Compound	Case	Functional	Remark	Log10 of the equilibrium fractional coverage by the intact molecule, ignoring reactions (400 °C)
non-crystalline SiO2 with 4.1 surface OH groups per square nanometer	MoO2Cl2 adsorbed on a full inhibitor layer of (diethylamino)trimethylsilane (bound by SiMe3(NEt2) + H* → SiC3H9* + C4H11N; 2.8 per nm²), 1.45 nm² surface unit cell, gas-phase pressure of 10 Pa	transition-state theory on r2SCAN+rVV10	not checked against measurements; one patch of a glass that a learned potential made; the slab has a lower form; with estimated vibrations	-9.9